Crystal & Functional & Remark & Reaction energy at infinite separation of the adsorbed species [eV] \\
\hline
the reaction CHNHC* → CHNC* + H* on Ru(10-11) & optB88-vdW//rev-vdW-DF2 & not checked against measurements & -0.07 \\